1. Mo2SSe2Te (Pmn2_1), neutral Mo vacancy (next to 3 S and 3 Se), 24-atom host supercell, chemical potentials taken from the elemental phases: PET-OMAD-S (machine-learned potential) (remark: doubtful: it includes the strain energy of another functional's geometry) defect formation enthalpy ΔHf 5.28 eV
2. In2Al2P3As (Fmm2), neutral native In interstitial, 32-atom host supercell, chemical potentials taken from the elemental phases: PBEsol+D3(BJ) (remark: doubtful: it includes the strain energy of another functional's geometry) defect formation enthalpy ΔHf 3.48 eV